Simulation summary

[GGA-PBEsol] Sr2ZrTaO6 [P-1], neutral O vacancy (site 1 of 3), 30-atom cell: mean density of states in a window of roughly ±0.4 eV centred on E_F = 0.280 states/eV per atom
[BEEF-vdW] AgCuAu2Sn2 [Cmme]: mean density of states in a window of roughly ±0.4 eV centred on E_F = 0.325 states/eV per atom